DFT results

When substitutional platinum on the bismuth site in α-Bi<sub>2</sub>Te<sub>3</sub> is calculated with r2SCAN+rVV10, the QTAIM charge of the Pt atom with the defect in the +1 charge state is -0.27 e, the QTAIM charge of the Pt atom with the defect in the 0 charge state is -0.26 e and the QTAIM charge of the Pt atom with the defect in the -1 charge state is -0.33 e. We ran r2SCAN on platinum at an interstitial site in Al<sub>3</sub>InP<sub>4</sub> (P-43m) (chemically ordered alloy) and found that its QTAIM charge of the Pt atom with the defect in the +2 charge state is -1.07 e, its QTAIM charge of the Pt atom with the defect in the +1 charge state is -1.14 e and its QTAIM charge of the Pt atom with the defect in the 0 charge state is -1.17 e.